{"formula": "transition-state structure for S diffusing into TiSi(210) (Si/Ti termination)", "case": "axes b < c < a, 1.0 S atoms/nm², between its most stable site up to 2.15 Å deep and that 2.15 to 4.3 Å deep", "xc": "rev-vdW-DF2", "remark": "the saddle leads to a state with a displaced host atom", "z(S) − z(top atoms of clean surface) [Å]": -3.73, "S–Ti nearest-neighbour distance [Å]": 2.21, "S–Si nearest-neighbour distance [Å]": 2.46, "Bader effective charge of S [e]": -1.27}